Computed values

BaCuCmS3 [Cmcm] | r²SCAN shifted to the HSE06 gap | refractive index at 589 nm (along a): 2.68 | refractive index at 589 nm (along b): 2.56 | refractive index at 589 nm (along c): 2.68